Computed values

As1 Te1 Y1 [No. 62] | ensemble Monte Carlo (on r2SCAN's valleys corrected by HSE06) | electron drift velocity under an applied field of 100 kV/cm 0.42 10⁷ cm/s
SrSn3S4 [Pm] | ensemble Monte Carlo (on r2SCAN's valleys corrected by HSE06) | electron drift velocity under an applied field of 100 kV/cm 0.80 10⁷ cm/s
Cu3 Se2 Ta1 Te2 [No. 35] | ensemble Monte Carlo (on r2SCAN's valleys corrected by HSE06) | electron drift velocity under an applied field of 100 kV/cm 0.24 10⁷ cm/s